Calculated properties

Q: What does PBEsol give for a (10-10) slab of titanium(IV) carbide (TiC) (space group P63/mmc, #194) (12.4 Å thick film)?
A: The density of states within about 0.2 eV of the Fermi energy is 0.142 states/eV per atom.

Q: What does PBEsol give for the (010) surface of HfWO4 (space group Cmmm) (13.9 Å film)?
A: The density of states within about 0.2 eV of the Fermi energy is 0.658 states/eV per atom.